{"formula": "pristine (-111) facet of m-ZrO2", "case": "surface Zr atom (bonded to 6 O, and to N of the adsorbate; 0.9 Å below the adsorbate-free surface's top heavy atom; one of 2 alike) beside intact adsorbed SiH(NMe2)3, coverage 0.75 × 10¹⁴ cm⁻²", "xc": "r²SCAN on r²SCAN+rVV10 geometries", "remark": "less sure, as electrons probably drifted into a level that the hole pulls down", "atoms-in-molecules (AIM) charge on Zr with the core vacancy present and its charge counted [e]": 2.62}
{"formula": "interstitial Zr in amorphous TaC", "case": "relaxation started from the biggest holes in the network, averaged over sites", "xc": "r2SCAN meta-GGA", "remark": "a learned potential made the glass", "QB(Zr) at the TS of the lowest-Ea hop [e]": 1.60, "Bader volume of Zr at the saddle point of the lowest-barrier hop [Å³]": 13.2, "Zr magmom at the transition state of the easiest hop [Bohr magnetons]": 0, "nearest-neighbor distance of Zr at the saddle point of the lowest-barrier hop [Å]": 2.16}
{"formula": "an extra Zr atom in amorphous W64B20N16", "case": "relaxed from the largest voids, mean over sites", "xc": "r2SCAN meta-GGA", "remark": "a learned potential made the glass", "QB(Zr) at the TS of the lowest-Ea hop [e]": 1.61, "Bader volume of Zr at the saddle point of the lowest-barrier hop [Å³]": 12.3, "Zr magmom at the transition state of the easiest hop [Bohr magnetons]": 0, "nearest-neighbor distance of Zr at the saddle point of the lowest-barrier hop [Å]": 2.18}
{"formula": "β-Si3N4(0001) with 6.0 NH2 and 6.0 NH per nm²", "case": "Zr atom (in a molecule with no bond to the surface; bonded to 4 N) of intact adsorbed Zr(NEtMe)4, coverage 0.67 per nm²", "xc": "r²SCAN on r²SCAN+rVV10 geometries", "Zr Bader charge (ground state) [e]": 2.33, "atoms-in-molecules (AIM) charge on Zr with the core vacancy present and its charge counted [e]": 2.22, "core-hole-induced increase in the adsorbate's Bader electron count (overestimates CT)": 0.07}